When an orthorhombic OsB₂(100) slab (d_slab = 7.2 Å) is calculated with DFT-PBE, the mean nearest-neighbour distance is 1.901 Å, the height difference between the highest and lowest nuclei in the film is 5.679 Å and the smallest interatomic separation is 1.724 Å.

When the (100) surface of CuV2O6 [P-1] (10.4 Å film) is calculated with DFT-PBEsol, the mean nearest-neighbour distance is 1.714 Å, the height difference between the highest and lowest nuclei in the film is 9.061 Å and the smallest interatomic separation is 1.655 Å.

When a sheet of As2O3 [Fdd2] (2 layers) is calculated with r2SCAN+D3(BJ), the mean nearest-neighbour distance is 1.782 Å, the separation of the outermost nuclei along the surface normal is 6.138 Å and the mean interlayer spacing ⟨d⟩ is 4.507 Å.

When a two-dimensional structure of tetradymite-type Sb₂SeTe₂ [R3̄m, no. 166] (1 monolayer) is calculated with PBE+D3(BJ), the mean nearest-neighbour distance is 2.981 Å, the separation of the outermost nuclei along the surface normal is 7.081 Å and the lattice parameter a is 4.166 Å.

We ran DFT-PBE on the (11-20) surface of CuGaTe2 [R-3m] (6.0 Å film) and found that its mean nearest-neighbour distance is 2.671 Å, its height difference between the highest and lowest nuclei in the film is 4.368 Å and its smallest interatomic separation is 2.608 Å.

When a Ga₃PAs₂(100) slab [Imm2, no. 44] (d_slab = 3.9 Å) is calculated with DFT-PBEsol, the mean nearest-neighbour distance is 2.336 Å, the height difference between the highest and lowest nuclei in the film is 2.577 Å and the smallest interatomic separation is 2.288 Å.

When a film with its surfaces parallel to the (100) planes of CoNiCu (t_film ≈ 12 Å, surface ∥ parent {0001}_hex, Rh replacing the outermost Co) is calculated with DFT-PBEsol, the mean nearest-neighbour distance is 2.426 Å, the separation of the outermost nuclei along the surface normal is 10.41 Å and the distance from a substituted site to the nearest host atom in the film is 2.477 Å.

We ran DFT-PBEsol on a TiIrSi₂(010) slab [P2₁/m, no. 11] (d_slab = 8.0 Å) and found that its mean nearest-neighbour distance is 2.413 Å, its height difference between the highest and lowest nuclei in the film is 6.395 Å and its smallest interatomic separation is 2.317 Å.

We ran DFT-PBEsol on an In₂AlP₂Sb(010) slab [Imm2, no. 44] (d_slab = 6.3 Å) and found that its mean nearest-neighbour distance is 2.529 Å, its height difference between the highest and lowest nuclei in the film is 4.965 Å and its smallest interatomic separation is 2.404 Å.

When a MgCd₄S₄Te(100) slab [I4̄m2, no. 119] (d_slab = 6.4 Å) is calculated with DFT-PBE, the mean nearest-neighbour distance is 2.527 Å, the height difference between the highest and lowest nuclei in the film is 5.085 Å and the smallest interatomic separation is 2.409 Å.

We ran DFT-PBE on a SrCa₂MgPb₂(100) slab [Pmn2₁, no. 31] (d_slab = 5.1 Å) and found that its mean nearest-neighbour distance is 3.032 Å, its height difference between the highest and lowest nuclei in the film is 2.884 Å and its smallest interatomic separation is 2.852 Å.

We ran DFT-PBEsol on the (100) surface of Ti2GeSi3 [C2] (4.2 Å film) and found that its mean nearest-neighbour distance is 2.468 Å, its height difference between the highest and lowest nuclei in the film is 2.459 Å and its smallest interatomic separation is 2.411 Å.